First-principles data

compound & space group & system & functional & result & expt. \\
\hline
orthorhombic aluminium arsenate (AlAsO₄) & Cmmm, orthorhombic & - & harmonic phonons in HSE06 (as a correction to r²SCAN's) & lowest optical phonon at Γ (negative if imaginary) by HSE06 185 cm⁻¹; highest phonon at Γ without the LO shift by HSE06 873 cm⁻¹; lowest frequency by HSE06 among the waves that double the primitive cell (negative if imaginary) 150 cm⁻¹; most imaginary phonon (negative, or 0 if there is none) by HSE06 0 cm⁻¹; top of the phonon spectrum by HSE06 943 cm⁻¹; mean phonon frequency by HSE06 497 cm⁻¹ & - \\
rhombohedral Dy₆WO₁₂ (dysprosium tungsten oxide) & R3̄, rhombohedral & - & r2SCAN & formation energy -3.66 eV/atom & Dy6WO12 (phase not stated): formation enthalpy -6543 kJ/mol, or -3.5691 eV/atom (298 K) \\
cubic ZnBeIn₄S₈ (zinc beryllium indium sulfide) & F4̄3m, cubic & - & r2SCAN & bulk modulus 80 GPa & - \\
LiBC & R3m & carriers: holes, per-atom: 0.1 & r2SCAN & superconducting temperature with 0.1 holes per atom in r2SCAN 55.8 K; superconducting temperature by anisotropic theory with 0.1 holes per atom in r2SCAN 95.6 K; electron-phonon coupling λ with 0.1 holes per atom in r2SCAN 1.17; logarithmic mean energy of the phonons that couple with 0.1 holes per atom in r2SCAN 51.3 meV & - \\